a-InGaZnO$_{4}$ (cooled at 3 K/ps) with interstitial H, mean over 7 sites in a 1 Ga + 1 Zn environment by HSE06 (remark: a learned potential made the glass; not checked against measurements; in r2SCAN it would probably ionise first at some sites) => lowest barrier for a single H hop between metal atoms, charge state -1 0.51 eV